{"compound": "(1̄11)-oriented monoclinic HfO₂ after surface hydroxylation (2.3 × 10¹⁴ terminal and 2.3 × 10¹⁴ bridging OH groups/cm²)", "system": "surface O atom (bonded to Hf, and to Hf of the adsorbate; 0.3 Å above the adsorbate-free surface's top heavy atom) beside the adsorbed product of the step O-H* + O-Hf(NEt2)3* → (O)2Hf(NEt2)2* + HNEt2 (earlier: Hf(NEt2)4 binds at O-H and loses NEt2 as HNEt2), coverage 0.76 × 10¹⁴ cm⁻²", "method": "r²SCAN+rVV10", "remark": "the product may have lower forms", "bond length O-Hf [Å]": 2.00, "bond length O-Hf (to the adsorbate) [Å]": 1.93}